Simulation summary

HSE06 hybrid DFT gives SnRhTe (P2₁/c) (pressurized to 0.5 GPa) a longest Rh bond length in the first coordination shell of 2.684 Å and a relative change in volume ΔV/V_0 of -0.454 %.
GGA-PBEsol gives CoRh₂ (C2/m) (+1.5% strain applied along the [010] axis) a longest Rh bond length in the first coordination shell of 2.694 Å and a ⟨ε_⊥⟩ of -0.424 %.
r2SCAN meta-GGA predicts that Rh₈MoTa (Cmmm) ((001) biaxial strain, ε = -2%) has a longest Rh bond length in the first coordination shell of 2.743 Å and an ε_⊥ (normal to the (001) plane) of 2.208 %.
r2SCAN meta-GGA gives RhCaSe₃ (Cmcm) ((001) biaxial strain, ε = +1%) a longest Rh bond length in the first coordination shell of 2.528 Å and an ε_⊥ (normal to the (001) plane) of -0.778 %.
GGA-PBEsol gives Al₆NiRhCo₄ (Imm2) (+0.5% strain applied along the [001] axis) a longest Rh bond length in the first coordination shell of 2.876 Å and a ⟨ε_⊥⟩ of -0.141 %.
r2SCAN meta-GGA predicts that In₃Rh₄Sc (Pmmm) (-3% strain applied along the [010] axis) has a longest Rh bond length in the first coordination shell of 3.429 Å and a ⟨ε_⊥⟩ of 1.159 %.
r2SCAN meta-GGA gives RhLaCd₂ (Cmcm) (+3% strain applied along the [010] axis) a longest Rh bond length in the first coordination shell of 3.279 Å and a ⟨ε_⊥⟩ of -0.701 %.